At the MVS level, the (11-20) surface of LaTlSeTe (R3m) (11.2 Å film) shows an ionization potential of 4.37 eV. At the vdW-DF-C09 level, a 2D slab of ordered SnS<sub>0.5</sub>Se<sub>1.5</sub> (P2/m, #10) (2-layer stack) shows an ionization potential of 6.22 eV. According to DFT-PBEsol, the (100) surface of RbCuO2 (C2/c) (9.6 Å film) has an ionization potential of 4.92 eV. According to EV93, a 2D slab of SnGeS<sub>2</sub>Se<sub>2</sub> (P2<sub>1</sub>/m, #11) (4-layer stack) has an ionization potential of 5.54 eV.